formula & symmetry & system & functional & remark & result \\
\hline
HfGe3O8 & P-1 & P-1 order with 46% unlike pairs & HSE06 & - & energy relative to the ordered P2 structure -1.180 meV per atom \\
tetragonal CsLiOsO4 & I-4 & - & r²SCAN & doubtful & harmonic average of the effective mass of holes over crystal directions 8.309 mₑ \\